DFT results

Within r2SCAN meta-GGA, trigonal Y₆NiSi₂S₁₄ (P3, #143) is found to have an Y-projected mean phonon frequency of 137 1/cm, a Ni-projected mean phonon frequency of 144 1/cm, a Si-projected mean phonon frequency of 400 1/cm and a S-projected mean phonon frequency of 249 1/cm.

Negative charge carriers (e⁻) in rhombohedral CsICl₂ (R3̄m, #166) was studied in HSE06 + SOC, where its Seebeck coefficient S at T = 300 K and doping concentration 1e+18 cm⁻³ equals -622 μV K⁻¹, its Seebeck coefficient S at T = 300 K and doping concentration 1e+19 cm⁻³ equals -425 μV K⁻¹, its Seebeck coefficient S at T = 300 K and doping concentration 1e+20 cm⁻³ equals -239 μV K⁻¹ and its Seebeck coefficient S at T = 300 K and doping concentration 1e+21 cm⁻³ equals -115 μV K⁻¹.